| crystal | symmetry | system | method | remark | aggregate compressional wave velocity VP [km/s] | S-wave velocity of the polycrystalline material [km/s] | Debye characteristic temperature from elastic data [K] | experiment |
|---|---|---|---|---|---|---|---|---|
| LuRhCo | Imma | - | PBEsol | - | 4.270 | 2.210 | 296.8 | - |
| KCdWNbO₆ | F4̄3m | - | PET-OMat-S (machine-learned potential) | - | 6.279 | 3.199 | 452.0 | - |
| Rb₂AgInBr₆ | Fm3̄m | - | PBEsol | doubtful | 2.961 | 1.349 | 142.5 | - |
| Cs2HgTe | Fm-3m | - | PET-OMAD-S+D3(BJ) (machine-learned potential) | - | 2.112 | 1.112 | 109.3 | - |
| Ti₄PdPt₃Si₄ | P4̄3m | - | PET-MAD-S 1.6 (machine-learned potential) | - | 5.738 | 2.951 | 384.6 | - |
| body-centered cubic Nb | - | - | GFN1-xTB (tight binding) | - | 4.268 | 2.112 | 264.1 | longitudinal speed of sound 5068 m/s (293 K), transverse speed of sound 2.076 km/s (298 K, quasi-isotropic), Debye temperature 275 K (low-temperature value) |
| TaNbW2 | F-43m | - | PET-OMAD-S (machine-learned potential) | - | 4.422 | 2.042 | 269.0 | - |
| ScN | Fm3̄m | lattice fixed to that of InN | LDA | - | 8.540 | 5.483 | 774.6 | unstrained ScN (Fm-3m): Debye temperature 721 K |
| SnO | Fm3̄m | - | PBEsol | - | 4.435 | 1.832 | 245.2 | SnO (amorphous): Debye temperature 181 K (from Mössbauer recoil-free fraction, Mössbauer spectroscopy) |
| SrPbO₃ | Pm3̄m | - | LAK | - | 5.383 | 3.037 | 402.1 | - |
| ScCo₃C | Pm3̄m | - | PBEsol | - | 7.219 | 3.861 | 583.8 | - |
| C15 ZrMn2 | Fd-3m | - | SevenNet-0 (machine-learned potential) | - | 5.045 | 1.477 | 205.5 | - |